monoclinic calcium metavanadate [C2/m] was studied in B3PW91, where its calculated band gap equals 4.69 eV.

Within hybrid DFT (HSE06), tetragonal Cd$_{2}$S$_{4}$Si [I-42m] is found to have a calculated band gap of 3.20 eV.

tetragonal tantalum ruthenium silicide (TaRu$_{5}$Si$_{4}$) [P4/mmm] was studied in PBEsol+SOC, where its calculated band gap equals 0.00 eV.

rhombohedral hafnium indium nitride (Hf$_{2}$In$_{2}$N) [R-3m] (under 8 GPa pressure) was studied in DFT (r2SCAN), where its calculated band gap equals 0.00 eV.

trigonal GePb$_{2}$Te$_{3}$ [P-3m1] was studied in CAM-B3LYP, where its calculated band gap equals 3.32 eV.

Within hybrid DFT (HSE06), triclinic Ga$_{2}$MgO$_{3}$Se [P1] is found to have a calculated band gap of 3.39 eV.

tetragonal Al$_{4}$NP$_{3}$ [P-4m2] was studied in r2SCAN+D3(BJ), where its calculated band gap equals 1.47 eV.

Within hybrid DFT (HSE06), tetragonal strontium selenide (Sr$_{2}$Se$_{3}$) [I4$_{1}$md] (using the Ba$_{2}$Se$_{3}$ cell parameters) is found to have a calculated band gap of 1.51 eV.

orthorhombic Ag$_{2}$MgS$_{4}$Si [Pmn2$_{1}$] was studied in WC, where its calculated band gap equals 1.57 eV.

trigonal CN$_{4}$Ta$_{3}$Zr$_{2}$ [P3m1] (using the Ta$_{3}$Nb$_{2}$CN$_{4}$ cell parameters) was studied in hybrid DFT (HSE06), where its calculated band gap equals 0.00 eV.

cubic sodium silver zirconium selenide (NaAg$_{3}$ZrSe$_{4}$) [P-43m] was studied in hybrid DFT (HSE06), where its calculated band gap equals 2.18 eV.

trigonal nickel cobalt silicide (NiCo$_{2}$Si$_{2}$) [P3m1] was studied in DFT (LDA), where its calculated band gap equals 0.00 eV.

hexagonal calcium nickel silicide (CaNiSi$_{2}$) [P6$_{3}$/mmc] was studied in hybrid DFT (HSE06), where its calculated band gap equals 0.00 eV.

hexagonal GaInSSe [P6$_{3}$mc] was studied in r2SCAN+D3(BJ), where its calculated band gap equals 1.11 eV.

Within hybrid DFT (HSE06), tetragonal strontium magnesium palladium germanide (SrMgPdGe$_{2}$) [I-4m2] (sheared by +4.5% between the [100] and [001] axes) is found to have a calculated band gap of 0.00 eV.

rhombohedral CuSSbSi [R3m] was studied in hybrid DFT (HSE06), where its calculated band gap equals 1.02 eV.

rhombohedral gallium aluminum nitride (GaAlN$_{2}$) [R3m] ((10-10) plane strained biaxially by -1%) was studied in hybrid DFT (HSE06), where its calculated band gap equals 3.98 eV.

Within DFT (LDA), tetragonal hafnium tin oxide (HfSnO$_{4}$) [I-4m2] is found to have a calculated band gap of 3.12 eV.

Within GW (G0W0 from r2SCAN), monoclinic Na$_{2}$RbS$_{3}$SbSe [Cm] is found to have a calculated band gap of 4.04 eV.

monoclinic potassium dichloroargentate [C2/m] was studied in hybrid DFT (HSE06), where its calculated band gap equals 5.01 eV.

Within hybrid DFT (HSE06), Ba6ZrSe6S2 [I4/mmm] is found to have a calculated band gap of 2.80 eV.

Ba3SrTaNbS9 [P3m1] was studied in hybrid DFT (HSE06), where its calculated band gap equals 1.28 eV.

NiIn6 [P4/mmm] was studied in DFT (r2SCAN), where its calculated band gap equals 0.00 eV.

orthorhombic magnesium cadmium telluride (MgCd$_{3}$Te$_{4}$) [Pmm2] (sheared by +3.6% between the [001] and [010] axes) was studied in hybrid DFT (HSE06), where its calculated band gap equals 1.81 eV.